Calculated properties

1. Ti6Ba2O13 (C2/m), substitutional La on the Ti site (site 3 of 3), site fraction 1/12: r²SCAN+SOC (remark: doubtful: it includes the strain energy of another functional's geometry) substitutional energy 0.28 eV
2. Al3Ga4As7 (P1), substitutional Pb on the Al site (site 2 of 2), site fraction 1/6: DFT (LDA) (remark: doubtful: it includes the strain energy of another functional's geometry) substitutional energy 2.07 eV
3. Al2U (Fd-3m), substitutional Lu on the U site, site fraction 1/8: DFT (LDA) (remark: doubtful: it includes the strain energy of another functional's geometry) substitutional energy -1.16 eV
4. Ti4SnC2P (P-6m2), Ta substituting for Ti (site 2 of 2), 1 in 16: r²SCAN+SOC (remark: doubtful: it includes the strain energy of another functional's geometry) substitutional energy 0.49 eV